Q: What does HSE06 hybrid DFT give for F on O's site next to Ti on Hf's site in HfZrO4 (Pc) (polar orthorhombic phase, Hf and Zr in alternate (001) planes, charge 0, spin 1/2, on the O site with 2 Hf and 1 Zr at a mean 2.11 Å, about C1 symmetry, nucleus: Zr with 7 O at 2.04 to 2.25 Å, 3.35 Å from the atom with the most spin) (remark: hardly checked against measurements for such a metal; the isotropic part is numerically unsure by about 3 MHz; the isotropic part lacks core polarization)?
A: The ⁹¹Zr Fermi contact term A_iso is -6.82 MHz.

Task: estimate the HSE06 hybrid DFT result for Nb_Zr-F_i in monoclinic ZrO2 (P21/c, #14) (charge -2, spin 1, about C1 symmetry, nucleus: Zr with 7 O at 2.03 to 2.30 Å, 3.39 Å from the atom with the most spin) (remark: hardly checked against measurements for such a metal; the isotropic part is numerically unsure by about 3 MHz; the isotropic part lacks core polarization).
Answer: ⁹¹Zr Fermi contact term A_iso -3.69 MHz